DFT results

Crystal; Symmetry; System; Theory; Remark; Ordinary Hall effect (OHE) coefficient in a weak a-axis magnetic field at 295 K (negative for electrons) [×10⁻¹⁰ m³/C]; Normal Hall coefficient at 295 K (low field along b, negative for n-type conduction) [×10⁻¹⁰ m³/C]; low-field ordinary R_H (295 K, H ∥ c) [×10⁻¹⁰ m³/C]; Ordinary R_H at 295 K (low-field limit, directional average, negative if electron-like) [×10⁻¹⁰ m³/C]
LuSi; Cmcm; r2SCAN structure, axes c < a < b; PBEsol + Boltzmann transport with a constant mean free path; "the same calculation in r2SCAN missed its lab check; so anisotropic that a polycrystal's value can lie far from the mean"; 0.228; 0.212; 0.271; 0.237